First-principles data

- NaHFCl(11-20) (R3m, No. 160), film thickness 10.2 Å: DFT-PBE calculated lowest direct band-gap energy E_dir 4.801 eV
- ordered Mg0.5Cd0.5Te(11-20) (R3m, No. 160), film thickness 9.2 Å: DFT-HSE06 calculated lowest direct band-gap energy E_dir 2.746 eV
- sodium silicide (NaSi2) (P4132, No. 213), (001) facet, film thickness 6.4 Å: DFT-HSE06 calculated lowest direct band-gap energy E_dir 0.597 eV
- antifluorite dipotassium sulfide(111), film thickness 4.3 Å: HSEsol calculated lowest direct band-gap energy E_dir 2.868 eV